{"formula": "non-crystalline InGaZnO₄", "case": "O atom (bonded to 2 In, 1 Ga and 1 Zn; 3.55 Å from the defect) at interstitial H (charge -1; as H on metal; nearest metals Ga at 1.6 Å, Zn at 1.8 Å, Ga at 2.9 Å, In at 3.0 Å and Ga at 3.2 Å)", "xc": "r2SCAN", "remark": "such values missed their lab check; a learned potential made the glass; usually not the lowest form at this charge", "C_Q(¹⁷O) [MHz]": -4.22, "quadrupole asymmetry parameter η": 0.45}